{"formula": "alpha-quartz germanium dioxide (101̄1)", "sg": "P3₁21", "case": "slab thickness = 13.8 Å", "xc": "EV93", "electron affinity [eV]": 6.13}
{"formula": "MgLaNO", "sg": "Pca21", "case": "(100) surface, 11.4 Å film", "xc": "AM05", "electron affinity [eV]": 1.65}